Simulation summary

Q: What does r2SCAN+rVV10 with HSE06 band edges give for Sb_Ge in α-germanium telluride (using elemental reference phases for the atomic chemical potentials) (remark: not checked against measurements)?
A: The ΔHf (EF = E_VBM + Eg/2) is 0.37 eV and the most stable charge state with the Fermi level at midgap is 1 e.

Task: estimate the transition-state theory on r2SCAN+rVV10 result for one Xe atom in low-density amorphous SiO2 (at the bottleneck of one simulation cell, within a ring of 8 Si and 8 O, centered 2.7 Å from the nearest atom of the unperturbed glass, shortest contact Xe···O 3.03 Å) (remark: not checked against measurements; the glass is a bond-switching model; uncertain by an order of magnitude or more; a real film may be far more permeable).
Answer: log10 of that cell's dilute-gas permeability in mol/(m s Pa) at 200 °C -18.7, log10 of that cell's dilute-gas permeability in mol/(m s Pa) at 400 °C -17.4 and log10 of that cell's dilute-gas permeability in mol/(m s Pa) at 900 °C -16.0

Task: estimate the r2SCAN result for an O atom (bonded to 1 In, 2 Ga and 1 Zn; to 1 In, 1 Ga and 1 Zn without the defect; 3.55 Å from the defect) at an O vacancy (charge 0; the missing O was bonded to 1 In, 1 Ga and 2 Zn; nearest metals Zn at 1.4 Å, Zn at 1.7 Å, In at 2.3 Å, Ga at 2.7 Å and Ga at 3.1 Å) in InGaZnO4 (amorphous, quench rate = 3 K/ps) (remark: not checked against measurements; a learned potential made the glass; includes a lasting rearrangement of the glass; with the core hole its sign may differ).
Answer: O 1s XPS binding energy shift (initial-state approximation) referenced to the mean of all O sites in the defect-free film 0.45 eV and initial-state contribution to the O 1s binding energy shift, referenced to the same atom with no defect present 0.18 eV

Task: estimate the optB88-vdW//rev-vdW-DF2 result for the reaction SiClF2* → SiF2* + Cl* on Co/Si-terminated CoSi2(110) (remark: not checked against measurements).
Answer: reaction energy relative to isolated adsorbed species, without coadsorbate interactions 0.13 eV

Task: estimate the HSE06-D3(BJ)//r2SCAN+rVV10 result for a full inhibitor layer of butylphosphonic acid (bound by BuPO3H2 + H* → PC4H10O3* + H2) on Si(100)-(2×1), with one H on each dimer atom (1.18 nm² cell, 5.1 molecules per nm²) (remark: r2SCAN+rVV10 missed its lab check on layers' densities and losses; this layer may not form).
Answer: mean reaction energy, ΔE_rxn, per molecule -1.50 eV and reaction energy of putting back the most weakly held molecule -1.04 eV

Task: estimate the HSE06 result for C_i in monoclinic hafnium oxide (charge +1, spin 1/2, about C1 symmetry, nucleus: Hf with 7 O at 2.07 to 2.22 Å and 1 C at 2.39 Å, 2.39 Å from the atom with the most spin).
Answer: N↑ − N↓ in the atom's Voronoi cell 0.076 electrons, atomic p spin population ρp (PAW sphere) 0.001 electrons and d-orbital spin population in the atom's PAW sphere 0.067 electrons

Task: estimate the ωB97M-V//r2SCAN+rVV10 result for the ligand transfer F* + SiHCl(CH3)2 → Cl* + SiHF(CH3)2, which hands Cl to a top Al atom (originally bonded to 3 O and 3 F) on fluorinated (0001)-oriented alpha-phase Al2O3, fluorine areal density 15.3×10¹⁴ cm⁻² (cell area 1.37 nm²) (remark: not checked against measurements; a surface atom is also pulled from its site; the product has a lower form).
Answer: reaction energy from the separated reactants to the separated products 2.36 eV and desorption energy (E_des) of the gas-phase product 0.93 eV

Task: estimate the HISS result for nitrogen substituting for oxygen in amorphous indium gallium zinc oxide (In:Ga:Zn = 5:1:6) (where the host O had bonds of 1.83 Å to Ga, 1.90 Å to Zn and 2.20 Å to In) (remark: a learned potential made the glass; not checked against measurements, and a related check on crystals missed; one site in one model).
Answer: ΔE_rxn of O vacancy filling (½N2 reference, charge 0 → -1, EF = EC, negative when favored) 1.04 eV and ΔE_rxn of O vacancy filling (½N2 reference, charge +2 → -1, EF = EC, negative when favored) 1.65 eV